{"compound": "LaY2LuO6", "space_group": "P3m1", "system": "(11-20) surface, 3.7 Å film", "method": "RPBE", "theoretical energy gap [eV]": 3.23}
{"compound": "delta-tungsten mononitride", "space_group": "P-6m2, no. 187", "system": "(11-20) surface, 10.0 Å thick film", "method": "GGA-PBEsol", "remark": "doubtful: it includes the strain energy of another functional's geometry", "surface energy γ [J/m²]": 2.09}
{"compound": "gallium", "system": "(010) slab, around 12 angstroms thick, outermost gallium swapped out for mercury", "method": "GGA-PBE", "vacuum work function [eV]": 4.38}
{"compound": "B-tantalum pentoxide", "space_group": "C2/c, no. 15", "system": "neutral O(i), supercell size: 28 atoms", "method": "r²SCAN", "theoretical largest gap near E_F [eV]": 3.323, "theoretical energy of the lowest unoccupied state relative to the highest occupied state [eV]": 3.323, "measured": "undoped Ta2O5 (phase not stated): band gap 3.9 eV"}